DFT results

formula, symmetry, system, method, result
Na2PdI6, R-3, -, r²SCAN-L, directionally averaged hole effective mass (harmonic mean) 0.609 m₀
tetragonal CsFeSb, P4/nmm, pressure: 2 GPa, GGA-PBEsol, magnetic moment 0.00 μ_B/atom
hexagonal Lu₆PdIn₂, P6̄2m, -, LAK, density of states N(E) averaged over approximately E_F ± 0.2 eV 0.994 states/eV per atom
Cd4SSe2Te, Amm2, at 8 GPa, GW (G₀W₀@r²SCAN), computed band gap 1.31 eV
tetragonal Ba₂Sr₂Se₃Te, I4/mmm, -, GLLB-SC, conduction-band effective mass 0.41 m₀
monoclinic Co₂PtFe₈, C2/m, -, GGA-PBEsol, density of states N(E) averaged over approximately E_F ± 0.4 eV 0.751 states/eV per atom; spin polarisation near the Fermi level -32.61 %; maximum atom-resolved spin moment 2.665 μ_B
trigonal Ga₂NSb, P3m1, pressure: 5 GPa, GGA-PBEsol, frequency of the lowest Γ-point optical mode (negative values denote imaginary frequencies) 38.27 cm-1
C6H10O3, P32, at 8 GPa, PET-OMat-S+D3(BJ) (machine-learned potential), frequency of the lowest Γ-point optical mode (negative values denote imaginary frequencies) 65.06 cm-1